| Formula | Space group | Case | Theory | Remark | Change in relaxed work of separation per Mg atom (bulk-to-surface segregation energy, negative if embrittling) [eV] | Change in relaxed work of separation ΔW_sep/W_sep,0 relative to the pure crystal [%] |
|---|---|---|---|---|---|---|
| molybdenum (Mo) | Im-3m, #229 | cleavage fracture on a (100) plane decorated with Mg_Mo substitutional defects, 2.52 Mg atoms/nm² (1 per 4 primitive surface cells), charge-neutral supercell, cleaved between atomic layers 1.58 Å apart | RPBE on rescaled r2SCAN geometries | the same calculation in r2SCAN missed its lab check; may be of another magnetic state | -2.18 | -14.5 |